LDA on r2SCAN+rVV10 geometries gives a shorted metal-insulator-metal capacitor with RhAl(110) electrodes and a wurtzite AlN(0001) dielectric (idealized single-domain stack with sharp interfaces, film of 8 cation planes, its in-plane lattice imposed on RhAl (CsCl prototype)) (remark: the same calculation in HSE06 missed its lab check; the electrode is strained by up to 6.4%; sensitive to the k-mesh) an electron barrier (interface that the polarization points away from) of 2.72 eV, an electron barrier (interface that the polarization points toward) of 2.53 eV, a hole barrier (interface that the polarization points away from) of 1.59 eV and a hole barrier (interface that the polarization points toward) of 1.79 eV.

PBE0-D3(BJ) predicts that the gas-phase reaction AlH2(iBu) → AlH + isobutane (remark: not checked against measurements) has an activation enthalpy at 298 K (one step) of 284.6 kJ/mol and an activation entropy at 298 K and 1 bar (one step) of 10 J/(mol K).

RPBE on rescaled rev-vdW-DF2 geometries gives the Sc_Al defect 2.1 Å beneath the Al/Ni-terminated (110) surface of NiAl (remark: the same calculation in rev-vdW-DF2 missed its lab check on pure metals) a substitution energy (Sc taken from solid Sc, Al returned to solid Al) of 0.44 eV and a segregation energy (from the like site 4.2 Å deep, negative if this site is favored) of -0.12 eV.

r2SCAN+rVV10 predicts that the reaction O(surface) + 2 HF(g) → 2 F(surface) + H2O(g) on restructured fluorinated (-111)-oriented monoclinic ZrO2 surface with F, after exchanging 0.8 × 10¹⁴ O atoms/cm² for 2 F apiece (periodic surface cell, 1.33 nm² in area) (remark: not checked against measurements; a rebuilt layer, which a real surface needn't reach) has a mean reaction energy (from zero up to this coverage) of -1.32 eV.

r2SCAN+rVV10 gives one N2 molecule in Si32P4O74 model of phosphosilicate glass with one phosphorus atom per eight silicon atoms (saddle point at the diffusion bottleneck in one simulation cell, ring of 6 Si + 1 P + 7 O, center 1.99 Å from the nearest unperturbed host atom, closest contact d(N–O) = 2.55 Å) (remark: the glass is a bond-switching model) a Bader charge of the molecule of -0.02 e, a bond length in the molecule of 1.112 Å, a largest displacement of an atom of the glass of 0.69 Å and a strain energy of the glass of 0.63 eV.

ωB97M-V/SMD//B3LYP-D4 with 12 explicit outer waters plus a DLPNO-CCSD(T) correction found without them gives the formation of [Ti(C2H3O2)(OH)3(H2O)] from [Ti(OH)4(H2O)2] and C2H4O2 in aqueous solution with release of 2 H2O (ligand, in any protonation state: acetate) (remark: not checked against measurements, and ωB97M-V/SMD's mean absolute error on binding constants is 1.8 log units) a log10 of the equilibrium constant at 25 °C of 6.8.

HSE06 ΔSCF on r2SCAN+rVV10 geometries predicts that a Cl atom (bonded to Ta; Cl-Ta 2.26 Å) of intact adsorbed TaCl5 on amorphous SiO2 with 4.1 OH per nm² (coverage 0.69 per nm²) (remark: its lab check passed, but had no case like this; one small patch, and a learned potential made the glass; the surface is metastable, as it has a lower form) has a core-level Cl 2p3/2 binding energy (from the vacuum level of the adsorbate-free surface, calibrated to one measured line) of 205.11 eV.

r2SCAN+rVV10 gives a freestanding (110)-oriented Hf0.5Zr0.5O2 thin film 6 cation layers thick, cut from the ferroelectric orthorhombic Pca2_1 phase (polar axis along c, alternating Hf and Zr planes, clean surfaces) (remark: not checked against measurements) an effective coordination number in cation layer 1 (counted from the surface, mean of both faces) of 5.3, an effective coordination number in cation layer 2 (counted from the surface, mean of both faces) of 6.6 and an effective coordination number in cation layer 3 (counted from the surface, mean of both faces) of 6.85.

harmonic transition-state theory on RPBE//rev-vdW-DF2 predicts that the dissociation of adsorbed SiF2CH3 into adsorbed SiFCH3 and F on Ru(0001) has a log10 of the forward rate constant in s⁻¹ (200 °C) of 2.2, a log10 of the forward rate constant in s⁻¹ (300 °C) of 4.1, a log10 of the forward rate constant in s⁻¹ (400 °C) of 5.5 and a log10 of the backward rate constant in s⁻¹ (300 °C, per site at unit coverages) of 9.8.

r2SCAN on HSE06 geometries gives carbon in an interstitial position adjacent to boron on a lattice site in Si (spin-1/2 center with charge 0 and roughly C_2v symmetry) a net spin on all the B atoms of 0.00 electrons, a net spin on all the C atoms of 0.55 electrons and a net spin on all the Si atoms of 0.46 electrons.

ωB97X-D3(BJ) gives the gas-phase reaction MoO2Br2 + H2O2 → MoO2(OOH)Br + HBr a reaction entropy at 298 K and 1 bar of -13.3 J/(mol K) and a zero-point contribution to the reaction enthalpy of -10.0 kJ/mol.

PBEsol on rescaled r2SCAN geometries gives a free-standing 1.8 nm thick (111) film of RhAl (space group Pm-3m) (21 atomic layers, both faces Al-terminated, 300 K, current along [10-1]) (remark: not checked against measurements) a ballistic conductance per width of 10.6 G₀/nm, a ballistic conductance per cross-sectional area of 0.454 ×10¹⁵ S/m², a ratio to the bulk's ballistic conductance per area of 1.07 and a ratio to the bulk's conductivity (at the same constant relaxation time) of 0.788.

r2SCAN+rVV10 predicts that the reaction Mo(NMe2)4 → C8H23MoN4* + H* (by C-H scission; Mo(NMe2)4 = tetrakis(dimethylamido)molybdenum) at a full inhibitor layer of aniline (bound by aniline → C6H6N* + ½ H2; 2.6 per nm²), less one molecule per cell, on bare Mo(110) (1.54 nm² cell) has a Bader charge of the reacting Mo atom at the transition state of 0.19 e, a Bader charge of the reacting C atom at the transition state of 0.16 e and a Bader charge of the reacting H atom at the transition state of -0.19 e.

B2GP-PLYP-D3(BJ)//ωB97X-D3(BJ) predicts that the gas-phase dissociative ionization e⁻ + AsCl2(NEt2) → AsCl(NEt2)⁺ + Cl + 2 e⁻ (remark: not checked against measurements) has a thermochemical threshold energy at 0 K of 9.80 eV.

r2SCAN + spin-orbit coupling + Boltzmann transport with a constant mean free path gives Hf5CuPb3 (space group P63/mcm) (relaxed using the r2SCAN functional) (remark: not checked against measurements) a transverse orbital magnetoresistance Δρ/ρ (averaged over three axes, with field times mean free path at 100 T nm) of 3.3 %, a transverse orbital magnetoresistance Δρ/ρ (averaged over three axes, with field times mean free path at 1000 T nm) of 65 %, a longitudinal orbital magnetoresistance Δρ/ρ (averaged over three axes, with field times mean free path at 100 T nm) of 1.6 % and a longitudinal orbital magnetoresistance Δρ/ρ (averaged over three axes, with field times mean free path at 1000 T nm) of 23 %.

LAK gives La5Pb3P (space group P63/mcm) (r2SCAN structure) (remark: its Fermi surface is small, so slight doping could change this greatly) a product ρλ of resistivity and mean free path (constant mean free path, along a) of 269 ×10⁻¹⁶ Ω m², a product ρλ of resistivity and mean free path (constant mean free path, along c) of 227 ×10⁻¹⁶ Ω m² and a product ρλ of resistivity and mean free path (constant mean free path, from the conductivity's mean over directions) of 254 ×10⁻¹⁶ Ω m².

LAK predicts that NiAsSe (space group P213) (r2SCAN structure) has a product ρλ of resistivity and mean free path (constant mean free path) of 16.5 ×10⁻¹⁶ Ω m².

ωB97M-V//ωB97X-D3(BJ) predicts that the gas-phase dissociative electron attachment e⁻ + TaCl(OMe) → TaCl + OCH3⁻ (remark: not checked against measurements; a ground state's spin is unsure; spin-contaminated) has a thermochemical threshold energy at 0 K of 3.90 eV.

transition-state theory with Eckart tunneling on ωB97M-V//ωB97X-D3(BJ) gives the gas-phase reaction Al(CH3)3 + Si(NH2)(OSiH3)3 → Al(CH3)2(NH2) + Si(CH3)(OSiH3)3 (second reactant: a molecular model of an amino group on oxide; surface modeled: silicon oxynitride) (remark: not checked against measurements) a log10 of the rate constant in cm³ molecule⁻¹ s⁻¹ (100 °C, high-pressure limit) of -21.7, a log10 of the rate constant in cm³ molecule⁻¹ s⁻¹ (200 °C, high-pressure limit) of -20.8, a log10 of the rate constant in cm³ molecule⁻¹ s⁻¹ (300 °C, high-pressure limit) of -20.1 and a log10 of the rate constant in cm³ molecule⁻¹ s⁻¹ (400 °C, high-pressure limit) of -19.7.

PBEsol gives 4-atom Au cluster on the Al(111) surface (unreacted adsorbed state) (remark: the same calculation in r2SCAN+rVV10 missed its lab check; a larger cell may hold a lower, longer shape) an energy of the heaped or upright form less the flat-lying form of 0.83 eV.

r2SCAN+rVV10//PBE0-D3(BJ) gives the gas-phase reaction Zr(CH3)2Cp2 → Zr(CH3)2Cp + Cp (remark: not checked against measurements) a reaction enthalpy at 298 K of 414.3 kJ/mol.

harmonic transition-state theory on RPBE//rev-vdW-DF2 predicts that SiCl3OCH(CH3)2* → SiCl2OCH(CH3)2* + Cl* on the Si/Ti-terminated C54-TiSi2(131) surface (lattice parameters a < b < c) has a log10 of the backward rate constant in s⁻¹ (300 °C, per site at unit coverages) of -9.7 and a log10 of the reaction probability per collision from the gas (300 °C) of -10.3.

HISS predicts that H interstitial close to the Si(001)/Al2O3 interface (1.5 Å into the amorphous Al2O3 from interface 2, the lower (001) face of Si against Al2O3, bonded to 1 O at charge +1, bonded to 1 Si at charge -1) (remark: one site in one model; shallow levels aren't counted; its depth differs with its charge) has a stable charge with the Fermi level at the VBM of Si of 1 e and a stable charge with the Fermi level at the CBM of Si of -1 e.

HSE06 gives Ga on Ti's site in rutile TiO2 (space group P42/mnm) (charge +1, spin 1, about Cs symmetry, nucleus: Ti with 6 O at 1.83 to 2.13 Å, 2.12 Å from the atom with the most spin) a net p spin on the atom (in its PAW sphere) of -0.006 electrons and a net d spin on the atom (in its PAW sphere) of -0.033 electrons.

harmonic transition-state theory on RPBE//rev-vdW-DF2 predicts that CH3CH2CH3* ⟶ CH3CH2CH2* + H* at the Al-terminated (110) facet of γ-phase TiAl has a log10 of the reaction probability per collision from the gas (300 °C) of -18.2.

transition-state theory on ωB97M-V//r2SCAN+rVV10 predicts that the reaction GaCl3 → GaCl2* + Cl* on amorphous Al2O3 film surface with an areal OH density of 7.2/nm² (1.11 nm² periodic slab, gas held at 10 Pa) (remark: r2SCAN+rVV10 missed its lab check on sticking probabilities; a higher saddle may lie on the way; includes a surface proton's move; one patch of a glass that a learned potential made; other bonds change too; the slab has a lower form) has a log10 of the rate constant of the reaction from the adsorbed state in s⁻¹ (250 °C) of 8.0.

PBE0-D3(BJ) gives gaseous ZnMe2(PMe3) a dipole moment of 4.21 D, a HOMO energy of -6.36 eV, a calculated HOMO-LUMO gap of 5.96 eV, a zero-point energy of 482.4 kJ/mol, a standard entropy at 298 K of 498 J/(mol K) and a harmonic wavenumber of the strongest infrared band of 700 cm-1.

rev-vdW-DF2 predicts that the Al-terminated Al3Ta(110) surface with one Al atom at 5.3 Å depth replaced by N (N displaced from the lattice site after relaxation) has a height of N above the clean surface's top atoms of -5.31 Å, a displacement of N from the lattice site of 2.26 Å, a distance from N to the nearest Al of 1.93 Å, a distance from N to the nearest Ta of 2.05 Å, a Bader charge of N of -2.19 e and a largest displacement of a host atom of 0.21 Å.

B2GP-PLYP-D3(BJ)//ωB97X-D3(BJ) gives dissociative electron attachment to gas-phase RuH2Cl2 yielding RuHCl2⁻ + H (remark: not checked against measurements) a thermochemical threshold energy at 0 K of -0.10 eV.

r2SCAN+rVV10 with PBEsol's Born charges and ε∞ predicts that perovskite SrTiO3:Zr (4 Zr_Ti per 8 f.u.) (one quasi-random cell, stress-free, space group Cc, pseudocubic axes a ≤ b ≤ c, single domain at 0 K and fixed strain) (remark: this method missed its lab check; seems to include a switch that may be irreversible; the cell is polar, so this may be a frozen ferroelectric's response; omits the quantum motion that keeps real SrTiO3 non-polar) has a permittivity between fields of ±1 MV/cm (along a) of 134, a polarization induced by 1 MV/cm (along a, in the stiffer sense) of 5.27 μC/cm², an energy density stored at 1 MV/cm (along a, in the stiffer sense) of 2.49 J/cm³, a polarization induced by 1 MV/cm (along a, in the softer sense) of 18.25 μC/cm² and an energy density stored at 1 MV/cm (along a, in the softer sense) of 4.42 J/cm³.

optB88-vdW//rev-vdW-DF2 predicts that the NH3 adsorbate on Rh(111) precovered with ethylcyclopentadienyl at an areal density of 1.9 nm⁻² (slab area 1.57 × 10⁻¹⁴ cm² per cell) (remark: the same calculation in rev-vdW-DF2 missed its lab check on clean surfaces) has an adsorption energy (negative if bound) of -0.72 eV.

scalar-relativistic LDA gives an isolated V⁰–Co⁰ atom pair (lowest state identified, atoms colliding head-on, vs. initial relative kinetic energy) (remark: not checked against measurements) a distance of closest approach (at 1000 eV) of 0.509 Å and a distance of closest approach (at 3000 eV) of 0.349 Å.